DFT results

B20 NiSi in #198, (001) facet, 6.7 Å film; DFT (LDA); electronic DOS in a window of about ±0.2 eV centered on the Fermi energy 0.370 states/eV per atom
Ni3GeSi2 in #59, (001) facet, 4.8 Å film; DFT-PBE; electronic DOS in a window of about ±0.2 eV centered on the Fermi energy 0.490 states/eV per atom
NbSeTe in #186, ultrathin sheet, 3 layers; PBE+rVV10L; electronic DOS in a window of about ±0.2 eV centered on the Fermi energy 1.022 states/eV per atom
AlIn3Sb2Bi2 in Fmm2, sheet, 1 layer; vdW-DF2; electronic DOS in a window of about ±0.2 eV centered on the Fermi energy 0.389 states/eV per atom
AuCd-type MoIr, (001) facet, 14.4 Å film; DFT-PBEsol; electronic DOS in a window of about ±0.2 eV centered on the Fermi energy 0.835 states/eV per atom
PdAg3 in #58, (100) facet, 7.5 Å film; DFT-PBE; electronic DOS in a window of about ±0.2 eV centered on the Fermi energy 0.349 states/eV per atom
SnGe in #216; DFT-PBEsol (remark: doubtful); electronic DOS in a window of about ±0.2 eV centered on the Fermi energy 0.044 states/eV per atom
V2FePd in #123; DFT-PBE; electronic DOS in a window of about ±0.2 eV centered on the Fermi energy 1.074 states/eV per atom; average vF 2.519 10⁵ m/s
L12 AlFe3 in #221, (111) facet, 10.4 Å film; DFT-PBEsol; electronic DOS in a window of about ±0.2 eV centered on the Fermi energy 0.977 states/eV per atom; spin polarization near EF -15.16 %; largest on-site spin moment 2.261 μ_B
IrCoNiSi6 in #156, (11-20) facet, 7.7 Å film; DFT-PBEsol; electronic DOS in a window of about ±0.2 eV centered on the Fermi energy 0.354 states/eV per atom
CoCuAl in #216, (110) facet, 3.9 Å film; WC; electronic DOS in a window of about ±0.2 eV centered on the Fermi energy 0.977 states/eV per atom; spin polarization near EF -52.46 %; largest on-site spin moment 0.839 μ_B
TiPtSi2 in #26, (010) facet, 6.6 Å film; optB86b-vdW (remark: doubtful); electronic DOS in a window of about ±0.2 eV centered on the Fermi energy 0.460 states/eV per atom